Simulation summary

Q: What does PET-OMat-S+D3(BJ) (machine-learned potential) give for SnSi5C6 (#156)?
A: The polycrystalline shear modulus in the Voigt-Reuss-Hill approximation is 159.1 GPa, the aggregate Young's modulus Y (VRH) is 375.0 GPa, the stiffness matrix element C11 is 415.6 GPa, the stiffness matrix element C12 is 96.55 GPa, the stiffness matrix element C13 is 57.15 GPa and the stiffness matrix element C33 is 499.9 GPa.

Q: What does MACE-MPA-0 (machine-learned potential) give for MnFe2CuN (P4/mmm)?
A: The polycrystalline shear modulus in the Voigt-Reuss-Hill approximation is 83.63 GPa, the aggregate Young's modulus Y (VRH) is 216.4 GPa, the stiffness matrix element C11 is 316.4 GPa, the stiffness matrix element C12 is 151.7 GPa, the stiffness matrix element C13 is 97.69 GPa and the stiffness matrix element C33 is 265.8 GPa.

Q: What does PET-OMat-S (machine-learned potential) give for CaMgC3 (#31)?
A: The polycrystalline shear modulus in the Voigt-Reuss-Hill approximation is 29.55 GPa, the aggregate Young's modulus Y (VRH) is 77.32 GPa, the Γ-point frequency of the computational cell's topmost phonon branch is 1772 cm⁻¹, the Poisson's ratio (Voigt–Reuss–Hill average) is 0.308, the longitudinal sound velocity vl (polycrystalline) is 6.883 km/s and the transverse elastic wave velocity in the polycrystal is 3.624 km/s.

Task: estimate the PET-OMAD-S (machine-learned potential) result for HfScB4 (#191) (superlattice with 1/1 periodicity).
Answer: polycrystalline shear modulus in the Voigt-Reuss-Hill approximation 196.9 GPa, aggregate Young's modulus Y (VRH) 444.8 GPa, stiffness matrix element C11 510.1 GPa, stiffness matrix element C12 49.26 GPa, stiffness matrix element C13 86.94 GPa and stiffness matrix element C33 349.5 GPa

Task: estimate the PBEsol result for In5AlP4As2 (#156).
Answer: polycrystalline shear modulus in the Voigt-Reuss-Hill approximation 31.53 GPa, aggregate Young's modulus Y (VRH) 81.47 GPa, stiffness matrix element C11 113.4 GPa, stiffness matrix element C12 44.12 GPa and stiffness matrix element C13 37.09 GPa

Task: estimate the PBEsol result for CdZn5S4Te2 (P3m1).
Answer: polycrystalline shear modulus in the Voigt-Reuss-Hill approximation 24.31 GPa, aggregate Young's modulus Y (VRH) 64.45 GPa, stiffness matrix element C11 94.75 GPa, stiffness matrix element C12 45.13 GPa, stiffness matrix element C13 38.34 GPa and stiffness matrix element C33 123.6 GPa

Task: estimate the PET-OMAD-S (machine-learned potential) result for post-perovskite CaRuO3.
Answer: polycrystalline shear modulus in the Voigt-Reuss-Hill approximation 79.39 GPa, aggregate Young's modulus Y (VRH) 206.0 GPa, Γ-point frequency of the computational cell's topmost phonon branch 663.7 cm⁻¹, Poisson's ratio (Voigt–Reuss–Hill average) 0.298, longitudinal sound velocity vl (polycrystalline) 6.918 km/s and transverse elastic wave velocity in the polycrystal 3.713 km/s

Q: What does PET-MAD-S 1.6 (machine-learned potential) give for ordered Ba0.5Sr0.5Cu (#123)?
A: The polycrystalline shear modulus in the Voigt-Reuss-Hill approximation is 16.30 GPa, the aggregate Young's modulus Y (VRH) is 40.35 GPa, the stiffness matrix element C11 is 48.54 GPa, the stiffness matrix element C12 is 12.10 GPa, the stiffness matrix element C13 is 15.60 GPa and the stiffness matrix element C33 is 47.18 GPa.

Q: What does PET-OMat-S (machine-learned potential) give for Y3PdMg2 (#123)?
A: The polycrystalline shear modulus in the Voigt-Reuss-Hill approximation is 20.77 GPa, the aggregate Young's modulus Y (VRH) is 54.71 GPa, the stiffness matrix element C11 is 78.46 GPa, the stiffness matrix element C12 is 42.14 GPa, the stiffness matrix element C13 is 42.11 GPa and the stiffness matrix element C33 is 51.84 GPa.

Q: What does PET-OMat-S (machine-learned potential) give for Co3NiV2Si6 (#42)?
A: The polycrystalline shear modulus in the Voigt-Reuss-Hill approximation is 70.66 GPa, the aggregate Young's modulus Y (VRH) is 185.2 GPa, the Γ-point frequency of the computational cell's topmost phonon branch is 400.7 cm⁻¹, the mixing energy relative to Co2VSi3 and Ni2VSi3 in the P-4m2 structure is -20.34 meV/atom, the Poisson's ratio (Voigt–Reuss–Hill average) is 0.310 and the longitudinal sound velocity vl (polycrystalline) is 6.952 km/s.

Q: What does PET-OMAD-S (machine-learned potential) give for In3Ga2As4Sb (#160)?
A: The polycrystalline shear modulus in the Voigt-Reuss-Hill approximation is 8.79 GPa, the aggregate Young's modulus Y (VRH) is 24.95 GPa, the stiffness matrix element C11 is 81.07 GPa, the stiffness matrix element C12 is 37.58 GPa, the stiffness matrix element C13 is 31.41 GPa and the stiffness matrix element C33 is 104.5 GPa.

Task: estimate the PBEsol result for MgAl2HfO6 (#146).
Answer: polycrystalline shear modulus in the Voigt-Reuss-Hill approximation 102.5 GPa, aggregate Young's modulus Y (VRH) 259.9 GPa, stiffness matrix element C11 370.5 GPa, stiffness matrix element C12 163.4 GPa and stiffness matrix element C13 95.17 GPa